{"formula": "Ba3La8AgF32", "sg": "P1, #1", "xc": "PBE0", "theoretical E_g [eV]": 3.9}
{"formula": "UIrGe2", "sg": "Immm, #71", "xc": "r2SCAN meta-GGA", "E_form [eV/atom]": -0.6}